First-principles data

Rh2NpGe2 (space group No. 139) was studied in DFT (r2SCAN), where its absolute value of the spin polarization at E_F equals 13 %.
Within DFT (r2SCAN), Cu2UP2 (space group No. 164) is found to have an absolute value of the spin polarization at E_F of 93 %.
TaOsRb2O6 (space group No. 225) was studied in DFT (r2SCAN), where its absolute value of the spin polarization at E_F equals 0.0 %.
Within DFT (r2SCAN), Bi2CeLi (space group No. 129) is found to have an absolute value of the spin polarization at E_F of 54 %.
Within r2SCAN+U, Ca2Co2O5 (space group Ima2) is found to have an absolute value of the spin polarization at E_F of 79 %.
LiNiO2 (lithium nickel oxide) (space group No. 2) was studied in DFT (r2SCAN), where its absolute value of the spin polarization at E_F equals 100 %.
CrNiO3 (space group No. 148) was studied in DFT (r2SCAN), where its absolute value of the spin polarization at E_F equals 100 %.
MnH2 (manganese dihydride) (space group No. 139) was studied in DFT (r2SCAN), where its absolute value of the spin polarization at E_F equals 84 % and its min(E_non-FM) − E_FM equals 113.2 meV per magnetic atom.
Within r2SCAN+U, Co3O5B (space group No. 10) is found to have an absolute value of the spin polarization at E_F of 68 %.
Within DFT (r2SCAN), Ti3Co5B2 (space group P4/mbm) is found to have an absolute value of the spin polarization at E_F of 82 %.
Rh2MnGa (space group Fm-3m) was studied in DFT (r2SCAN), where its absolute value of the spin polarization at E_F equals 0.0 %.
Within DFT (r2SCAN), VTaC2 (space group No. 166) is found to have an absolute value of the spin polarization at E_F of 0.0 %.
Within DFT (r2SCAN), Co3La3CaC3 (space group No. 47) is found to have an absolute value of the spin polarization at E_F of 0.0 %.
FeZr6Te2 (space group No. 189) was studied in DFT (r2SCAN), where its absolute value of the spin polarization at E_F equals 0.0 %.
Within DFT (r2SCAN), Be5Fe (space group No. 216) is found to have an absolute value of the spin polarization at E_F of 0.0 %.
Ir3ThB2 (space group No. 191) was studied in DFT (r2SCAN), where its absolute value of the spin polarization at E_F equals 11 %.